| Compound | System | Theory | Result |
|---|---|---|---|
| sphalerite-type GaN with 18.8% Mg occupancy of the cation sites and a compensating vacancy fraction of 6.25% on the N sites | no applied stress, one SQS realization with cell contents Ga39Mg9N45 | r²SCAN+rVV10 | Bader charge of Ga (average) 1.61 e; Bader charge of Mg (average) 1.67 e; Bader charge of N (average) -1.73 e |
| GaN, layered hexagonal, buckling suppressed by constraint, Dy dopant on 4.17% of cation sites | no applied stress, one SQS realization with cell contents Ga46Dy2N48 | r²SCAN+rVV10 | Bader charge of Ga (average) 1.70 e; Bader charge of Dy (average) 1.91 e; Bader charge of N (average) -1.71 e |
| zinc blende GaN co-doped with 8.33% Be and 8.33% Sn on the cation sites | no applied stress, one SQS realization with cell contents Ga40Be4Sn4N48 | r²SCAN+rVV10 | Bader charge of Ga (average) 1.65 e; Bader charge of Sn (average) 2.01 e; Bader charge of Be (average) 1.73 e; Bader charge of N (average) -1.68 e |